Simulation summary

When the (10-10) surface of calcium palladium arsenide (Ca2Pd6As3) (space group P-62m) (6.3 Å thick film) is calculated with r²SCAN, the vacuum work function is 3.79 eV.